- low-density amorphous InGaZnO4 (5.53 g/cm³), O atom (neighbours Ga at 1.85 Å (which has 4 O), Zn at 1.89 Å (4 O), In at 2.10 Å (5 O)), defect-free, quenched sample 3, 1 eV broadening, energy scale calibrated to ZnO's measured peak: LAK with a full core hole on r2SCAN geometries (remark: not checked against measurements; a learned potential made the glass) O K-edge XAS cross section at the maximum of the sole peak 1.03 Mb